Calculated properties

With optB86b-vdW, we obtain for hafnium digermanide (HfGe2) (Cmcm) (+2% uniaxial strain parallel to [001]) a mean density of states in a window of roughly ±0.2 eV centred on EF of 0.277 states/eV per atom.

With vdW-DF3-opt1, we obtain for Cd3CaO4 (Pm-3m) a mean density of states in a window of roughly ±0.4 eV centred on EF of 0.177 states/eV per atom and an excess enthalpy over a mechanical mixture of Fm-3m CaO and Fm-3m CdO of -15.5 meV/atom.